crystal  space group  system  theory  remark  lattice thermal conductivity at room temperature with defect scattering from force-constant changes only [W/m-K]
3C-SiC  F-43m  Gd on Si's site, charge -1, no free-carrier scattering, 1e20 defects/cm³  r2SCAN + T-matrix and Boltzmann transport  this method missed its lab check on dopants that give free carriers; the defect's scattering is probably a little low  245